Computed values

compound & space group & functional & result \\
\hline
Ni3Pt2Al4 & C2/m & r²SCAN & average Ni Bader charge -0.76 e; average Pt Bader charge -2.77 e; average Al Bader charge 1.96 e \\
V3SCl7 & Cm & r2SCAN+U+rVV10 & average V Bader charge 1.72 e; average S Bader charge -0.89 e; average Cl Bader charge -0.61 e \\
monoclinic LaMo$_{2}$O$_{7}$F & P2/c, monoclinic & r²SCAN & average La Bader charge 2.35 e; average Mo Bader charge 2.79 e; average O Bader charge -1.02 e; average F Bader charge -0.78 e \\
SiTe3 & Pnma & r2SCAN+rVV10 & average Si Bader charge 0.82 e; average Te Bader charge -0.27 e \\
tetragonal ScMn$_{4}$P$_{2}$ & P4$_{2}$/mnm, tetragonal & r²SCAN & average Sc Bader charge 1.59 e; average Mn Bader charge 0.33 e; average P Bader charge -1.46 e \\
cubic MgAl$_{7}$ & Fm$\bar{3}$m, cubic & r²SCAN & average Mg Bader charge 1.56 e; average Al Bader charge -0.22 e \\
LaYAu2Si2 & P-3m1 & r²SCAN & average La Bader charge 1.63 e; average Y Bader charge 1.84 e; average Au Bader charge -1.43 e; average Si Bader charge -0.30 e \\
La2RuPt3Ga4 & P-4m2 & r²SCAN & average La Bader charge 1.66 e; average Ru Bader charge -0.63 e; average Pt Bader charge -1.41 e; average Ga Bader charge 0.38 e \\
monoclinic Ag$_{6}$Al$_{5}$ & Cm, monoclinic & r²SCAN & average Ag Bader charge -0.56 e; average Al Bader charge 0.68 e \\
tetragonal WFeCo$_{2}$ & P4/mmm, tetragonal & r²SCAN & average W Bader charge 0.63 e; average Fe Bader charge 0.09 e; average Co Bader charge -0.36 e \\
monoclinic YAg$_{2}$ScS$_{4}$ & P2/m, monoclinic & r²SCAN & average Ag Bader charge 0.52 e; average Y Bader charge 2.02 e; average Sc Bader charge 1.89 e; average S Bader charge -1.23 e \\
BaCuO2 & P4/mmm & r²SCAN & average Ba Bader charge 1.52 e; average Cu Bader charge 0.98 e; average O Bader charge -1.25 e \\
tetragonal VRh$_{4}$Zn$_{2}$Sn & P4/mmm, tetragonal & r²SCAN & average V Bader charge 1.25 e; average Rh Bader charge -0.72 e; average Zn Bader charge 0.43 e; average Sn Bader charge 0.78 e \\
BaCoNiGe2 & I-4m2 & r²SCAN & average Ba Bader charge 1.29 e; average Co Bader charge -0.08 e; average Ni Bader charge -0.27 e; average Ge Bader charge -0.47 e \\
C4H12N2S2Zn & C2/c & r2SCAN+rVV10 & average N Bader charge -1.17 e; average H Bader charge 0.16 e; average Zn Bader charge 1.02 e; average C Bader charge 0.14 e; average S Bader charge -0.55 e \\
monoclinic Y$_{6}$Cu$_{2}$C & P2$_{1}$/c, monoclinic & r²SCAN & average Y Bader charge 1.32 e; average Cu Bader charge -2.52 e; average C Bader charge -2.42 e \\